First-principles data

Formula & Space group & System & Method & Remark & Substitution energy [eV] \\
\hline
K$_4$HClBr$_2$ & P2/m & substitutional Se on the Cl site (SeCl), site fraction 1/4 & r²SCAN+D4 & - & 3.46 \\
In$_2$Au$_4$Pd & Cmmm & substitutional Ag on the In site (AgIn), site fraction 1/8 & r²SCAN+SOC & doubtful: it includes the strain energy of another functional's geometry & 0.59 \\
Mn2Fe3Pt3Ni8 & Pm & Mo substituting for Mn (next to 1 Fe, 1 Mn, 8 Ni and 2 Pt), 1 in 4 & GGA-PBEsol & - & 0.04 \\
Ni$_4$LaB & P6/mmm & substitutional C on the B site (CB), site fraction 1/6 & r²SCAN+SOC & doubtful: it includes the strain energy of another functional's geometry & 1.13 \\
CuIrBa & C2/m & substitutional Sr on the Ba site (SrBa), site fraction 1/12 & PET-OMat-S (machine-learned potential) & - & -0.16 \\
Ga$_2$V$_3$N & P4$_1$32 & substitutional P on the N site (P$_\text{N}$), site fraction 1/4 & DFT-LDA & doubtful: it includes the strain energy of another functional's geometry & 2.32 \\
SnZr$_2$HfS$_8$ & P3m1 & substitutional Cl on the S site (ClS) (site 1 of 8), site fraction 1/24 & revTPSS & doubtful: it includes the strain energy of another functional's geometry & -0.03 \\
SrCuO2 & Cmcm & F substituting for O (3-fold site), 1 in 16 & GGA-PBEsol & - & -0.56 \\
AlCu$_2$BS$_4$ & I-4 & substitutional Sn on the Al site (SnAl), site fraction 1/4 & HSE06 hybrid DFT & doubtful: it includes the strain energy of another functional's geometry & 3.63 \\
PdZrSi & Pnma & substitutional Bi on the Zr site (BiZr), site fraction 1/8 & r²SCAN+D3(BJ) & - & 4.32 \\
HgCdMg$_2$Te$_4$ & I-4 & substitutional P on the Te site (PTe), site fraction 1/16 & GGA-PBEsol & - & 1.56 \\
Bi4Si3O12 & I-43d & V substituting for Si, 1 in 6 & r2SCAN meta-GGA & - & 1.67 \\
L12 InPt$_3$ & Pm-3m & substitutional Sb on the Pt site (SbPt), site fraction 1/24 & r2SCAN meta-GGA & - & 0.00 \\
Al$_3$Au$_2$Y$_3$ & P31m & substitutional Ni on the Au site (NiAu), site fraction 1/6 & r2SCAN meta-GGA & - & 0.93 \\
Zn$_2$HgO$_3$ & Fdd2 & substitutional Ga on the Zn site (GaZn) (site 1 of 3), site fraction 1/8 & HSE06 hybrid DFT & doubtful: it includes the strain energy of another functional's geometry & -1.08 \\
C40 WSi$_2$ & - & substitutional Rh on the Si site (RhSi), site fraction 1/18 & GGA-PBEsol & - & 0.33 \\
CuCo$_2$Si$_2$ & P4/mbm & substitutional Fe on the Co site (FeCo), site fraction 1/12 & HSE06 hybrid DFT & - & 1.11 \\
In$_2$PBi & I-42d & substitutional Sn on the Bi site (SnBi), site fraction 1/8 & r²SCAN+D3(BJ)-ATM & - & 0.70 \\
double perovskite Ca$_3$TeO$_6$ & - & substitutional P on the O site (PO) (site 2 of 3), site fraction 1/24 & GGA-PBEsol & - & 6.50 \\
Heusler SnPd$_2$Sc & Fm-3m & substitutional Ta on the Sc site (TaSc), site fraction 1/8 & r²SCAN+SOC & - & 2.21 \\
PbO2 & Pnma & Ta substituting for Pb, 1 in 8 & vdW-DF-cx & doubtful: it includes the strain energy of another functional's geometry & -7.72 \\
stannite-type SnCdCu$_2$S$_4$ & - & substitutional Ca on the Cu site (CaCu), site fraction 1/8 & MACE-MPA-0 (machine-learned potential) & - & -2.58 \\
Al$_4$PAsSb$_2$ & Amm2 & substitutional Se on the P site (SeP), site fraction 1/4 & MACE-MPA-0 (machine-learned potential) & - & -0.10 \\
Ga$_2$MgSe$_2$Te$_2$ & P1 & substitutional Ca on the Mg site (CaMg), site fraction 1/5 & r²SCAN+rVV10 & doubtful: it includes the strain energy of another functional's geometry & -0.91 \\